| compound | case | functional | remark | result |
|---|---|---|---|---|
| structurally distorted (100)-oriented cubic TaN with a bare surface | surface Ta atom (bonded to 5 N, and to Cl of the adsorbate; 0.6 Å below the adsorbate-free surface's top heavy atom; one of 3 alike) beside reacted InCl3 (split into Cl2In (on Ta) and Cl (on Ta)), θ = 0.65 nm⁻² | RPBE ΔSCF on r2SCAN+rVV10 geometries | its lab check passed, but had no case like this; the thin slab distorts; the surface is metastable, as it has a lower form; the slab is probably too thin, so it may be 0.4 eV off; other products may be lower | core-level Ta 4f7/2 binding-energy shift (relative to the substrate's own line) 0.01 eV |
| bare Ir(111) | Ta atom (bonded to 5 F, and to Ir of the surface) of intact adsorbed TaF5, coverage 0.98 per nm² | RPBE ΔSCF on r2SCAN+rVV10 geometries | not checked against measurements; less sure for a transition metal in a compound | core-level Ta 4f7/2 binding-energy shift (relative to Ta bonded to 5 F in gaseous TaF5, after adding the adsorbate-free surface's work function) -4.20 eV |
| hydroxyl-covered monoclinic HfO2(-111) with OH densities of 2.3 nm⁻² (terminal) and 2.3 nm⁻² (bridging) | Ta atom (in C6H19N3OTa; bonded to O and 3 N, and to 2 O of the surface) of the adsorbed product of the step O-Ta(NMe2)4* + H2O → O-Ta(NMe2)3(OH)* + HNMe2 (earlier: Ta(NMe2)5 binds at O-H and loses NMe2 as HNMe2), θ = 0.76 nm⁻² | PBEsol ΔSCF on r2SCAN+rVV10 geometries | not checked against measurements; the product may have lower forms; less sure for a transition metal in a compound | core-level Ta 4f7/2 binding-energy shift (relative to Ta bonded to 5 N in gaseous Ta(NMe2)5) 1.17 eV |
| am-Ta2O5 with a surface OH concentration of 4.7 per nm² | Ta atom (in C8H19N2Ta; bonded to 2 N, and to 2 O of the surface) of the adsorbed product of the step O-H* + O-Ta(NtBu)(NEt2)2* → (O)2Ta(NtBu)(NEt2)* + HNEt2 (earlier: Ta(NtBu)(NEt2)3 binds at O-H and loses NEt2 as HNEt2), θ = 0.79 nm⁻² | r2SCAN ΔSCF on r2SCAN+rVV10 geometries | not checked against measurements; one small patch, and a learned potential made the glass; the surface is metastable, as it has a lower form; the product may have lower forms; less sure for a transition metal in a compound | core-level Ta 4f7/2 binding-energy shift (relative to Ta bonded to 4 N in gaseous Ta(NtBu)(NEt2)3) 0.14 eV; initial-state part of the Ta 4f7/2 shift (relative to Ta bonded to 4 N in gaseous Ta(NtBu)(NEt2)3) 0.85 eV; final-state (screening) part of the Ta 4f7/2 shift (relative to Ta bonded to 4 N in gaseous Ta(NtBu)(NEt2)3) -0.71 eV |